Crystal, Symmetry, System, Theory, Remark, Result
MgSc5CuNi5, Cm, -, DFT-r2SCAN, -, mean bond length at the Cu site for 14-fold coordination 2.913 Å; mean bond length at the Ni site for 14-fold coordination 2.903 Å
Ti4Co7Ge3Si3, R3m, "neutral Ge(Co) (6-fold site), pure-element reservoirs, 34-atom supercell", MACE-MPA-0 (machine-learned potential), -, E_f 3.72 eV
SrPd2ZnAl (100), I-4m2, t_film = 4.2 Å, DFT-PBEsol, -, WF 3.53 eV
AlB3N3As, Pm, "C(N) (site 3 of 3), 1 out of 12", vdW-DF-cx, -, DOS near E_F (about ±0.4 eV) 0.105 states/eV per atom
Co2NiPd11Sb2, I4/mmm, -, DFT-r2SCAN, "doubtful: the run may have ended in a false, metastable or unconverged electronic or spin state", DOS near E_F (about ±0.4 eV) 1.014 states/eV per atom; spin polarization near the Fermi level -66.07 %; energy relative to the composition-weighted average of CoNi6Sb and CoPd6Sb in their P4/mmm forms 13.12 meV per atom
SrLaAu3, Cmcm, "(010) surface, 14.3 Å film", DFT-HSE06, doubtful, WF 2.70 eV
rock-salt tin telluride, -, "Ta(Sn), 1 out of 16", DFT-r2SCAN, -, substitution energy 2.12 eV
Sn3Pt2S10, P-3m1, -, HSE06+D3(BJ), -, calculated widest gap in the density of states around E_F 1.123 eV; calculated E_gap (HOMO-LUMO) 1.123 eV
Hf3S2SeTe3, -, two-dimensional structure, DFT-PBEsol, -, calculated E_gap (HOMO-LUMO) 0.000 eV
TaPtS2Se2, Cm, "two-dimensional structure, 3-layer stack", rVV10, -, cleavage energy 0.50 J m-2
Zr4NiGe (100), I422, t_film = 6.5 Å, DFT-PBEsol, -, DOS near E_F (about ±0.2 eV) 1.085 states/eV per atom
PbHgSSe, P3m1, -, DFT-r2SCAN, -, calculated widest gap in the density of states around E_F 1.066 eV; calculated E_gap (HOMO-LUMO) 1.066 eV
NbPd, -, "(100)-cut slab, ~9 Å thick, indexed on the ordered crystal's axes, outermost Nb replaced by Hf", DFT-PBEsol, -, WF 4.25 eV
Mn6WFe, Amm2, -, DFT-PBEsol, doubtful, volume 11.4 Å³/atom
ScBi2AlO6, P21/c, "Cd substituting for Bi, 1 in 8", DFT-PBEsol, -, substitution energy 1.26 eV
LaYAgCu, -, "(110) film, about 8 Å thick, with Cd for the outermost Ag", DFT-HSE06, -, calculated band gap 0.00 eV
GaAl4P2Sb3 (010), Cm, t_film = 6.2 Å, DFT-HSE06, -, mean nearest-neighbour distance 2.464 Å; vertical distance between the film's topmost and bottommost nuclei 4.897 Å; separation of the closest pair of atoms 2.319 Å
Sr4CaAl9, R-3m, -, v2-sregTM, -, DOS near E_F (about ±0.4 eV) 0.438 states/eV per atom
Au5Cu, P-62m, -, DFT-PBEsol, -, DOS near E_F (about ±0.4 eV) 0.340 states/eV per atom
HfPtSi (010), P2_1/m, t_film = 7.8 Å, TM, doubtful: it includes the strain energy of another functional's geometry, surface energy γ 2.72 J m-2
thorium monoselenide, -, "(110)-cut slab, thickness ~10 Å, Y replacing the outermost Th atoms", DFT-r2SCAN, -, DOS near E_F (about ±0.2 eV) 0.601 states/eV per atom
Pb2HgS3, C2/m, "(001) surface, 12.0 Å film", DFT (LDA), -, ionization potential 4.74 eV
Ru2NiAl2 (110), I4mm, t_film = 4.2 Å, DFT-PBEsol, -, DOS near E_F (about ±0.2 eV) 1.108 states/eV per atom
TiV2Cr (110), P4/mmm, t_film = 4.1 Å, DFT (LDA), doubtful: it includes the strain energy of another functional's geometry, surface energy γ 2.55 J m-2